Simulation summary

Formula	Symmetry	Method	Formation energy [eV/atom]
SnScAuTe3	P2_1/m, #11	r2SCAN+rVV10	-0.64
In5NbTi4	P4/mmm, #123	r²SCAN	-0.22
SnAu3Ca3	C2/m, #12	r²SCAN	-0.76
Zr6FeZn2	P-62m	r²SCAN	-0.12